Crystal; System; Method; Remark; Average ICOHP of the H-Si bonds for added H coordinated to 1 Si [eV]; Mean ICOBI per H–Si bond, added H with 1 Si neighbours
mono-H-terminated Si(100)-(2×1) (one H bonded to each dimer atom) following adsorption of 5.1 HF per nm²; 1.18 nm² surface cell; r2SCAN+rVV10; "a rebuilt layer, which a real surface needn't reach; from a provisional projection"; -6.08; 0.96